Computed values

* double perovskite caesium silver indium bromide in No. 225, Se incorporated on the Br sublattice (Se<sub>Br</sub>), 16.7% Se doping: PBEsol calculated HOMO-LUMO energy gap ΔE<sub>HL</sub> 0.000 eV